Simulation summary

Formula & Symmetry & Functional & Remark & Al4N2AsSb–Ga4N2AsSb mixing energy (Pmm2 endmembers as reference) [meV atom⁻¹] \\
\hline
Al3GaN2AsSb & Pmm2, no. 25 & WC & doubtful: it includes the strain energy of another functional's geometry & -87.61 \\
Al2Ga2N2AsSb & Pmm2, no. 25 & r²SCAN & doubtful: the cell and its end members may not have kept one structure & -55.60 \\